Calculated properties

silicon vacancy (V_Si) near the interface of SiO₂ with (001)-oriented Si₀.₇₅Ge₀.₂₅ coherently strained to silicon, d_int = 7.8 Å in Si₀.₇₅Ge₀.₂₅ (interface #1), 1NN shell: 1 Ge, 3 Si
functional: TASK
remark: one site in one model; shallow levels aren't counted
stable charge with the Fermi level at the VBM of Si0.75Ge0.25: 0.00 e
stable charge with the Fermi level at the CBM of Si0.75Ge0.25: -2 e